First-principles data

| Compound | Space group | Theory | in-plane strain for the best simple symmetry-conserving match to the (0001) surface of hexagonal BN [%] |
|---|---|---|---|
| Fe6Si2H | Fm-3m | r2SCAN | 2.5 |
| Fe6Be2H | Fm-3m | r2SCAN | 0.10 |